Calculated properties

HSE06 predicts that interstitial Ag in MgO [Fm-3m] has a zero phonon line (hole capture at charge 0) of 5.64 eV, a relaxation energy (hole capture at charge 0) of 0.80 eV, a mean phonon energy (hole capture at charge 0) of 84 meV, a classical barrier to nonradiative capture (hole capture at charge 0) of 7.36 eV, an emission peak if radiative (hole capture at charge 0) of 4.84 eV and an emission width at 300 K (hole capture at charge 0) of 0.63 eV.

r2SCAN gives an orthorhombic HgZn2S3(100) slab [Fdd2] (terminated by S over HgZn2S) a tensile surface stress averaged over directions of 0.2 N/m.

r2SCAN predicts that a neutral Al vacancy in Cu2GaAlO4 [P-3m1] (Al-rich) has a defect formation energy of 8.8 eV.

r2SCAN+U+rVV10 gives monoclinic Mg2VCl6 [C2/m] a layer strain when freed of 0.0 %, a layer spacing in the crystal of 5.83 Å and a shortest contact between layers of 3.71 Å.